With GW (G0W0 from LDA), we obtain for Ca3STe2 (P-3m1, #164) a theoretical lowest direct band-gap energy E_dir of 3.376 eV.

With DFT-HSE06, we obtain for AgCsMgS2 (Cmme, #67) (ε_biax = +3% in the (010) plane, all other strains zero) a theoretical lowest direct band-gap energy E_dir of 3.330 eV, an E_strain of 7.690 meV/atom and a mean in-plane normal stress in the tension-positive convention of 1.351 GPa.